Calculated properties

crystal  case  theory  remark  result
Al at the Σ11 (113)[1$\bar{1}$0] STGB in fcc Cu  dopant on Cu site, 4.72 dopant atoms/nm²  DFT-r2SCAN  -  nearest-neighbor Al-Cu distance (shortest) 2.53 Å; net Bader charge of the Al solute atom 1.60 e; normal expansion relative to the clean grain boundary 0.09 Å
Al_Cu substitution at the (101)[010] STGB in θ-CuAl$_2$  segregant areal density 4.34 nm^-2  DFT-r2SCAN  a lower structure of the clean boundary exists; the solute's site lies off the boundary plane; the solute changed the boundary's structure  nearest-neighbor Al-Cu distance (shortest) 2.47 Å; minimum Al-Al internuclear distance 2.62 Å; normal expansion relative to the clean grain boundary 0.39 Å